Computed values

single Mo adatom on the Ru(0001) surface whose outermost layer is one-quarter Mn; GGA-PBEsol (remark: the added element's arrangement is assumed); shortest adatom–Ru bond length at the global-minimum site 2.33 Å; perpendicular height over the clean surface's highest atom, in the most favorable site 1.67 Å; Bader charge q in the most favorable site 0.43 e; magnitude of the Hirshfeld atomic spin population N↑ − N↓ of the adatom at the minimum-energy site 0.03 μ_B